{"formula": "Zn4Cu2Ga", "sg": "I4/mmm", "xc": "r²SCAN", "DOS near E_F (about ±0.2 eV) [states/eV per atom]": 0.254}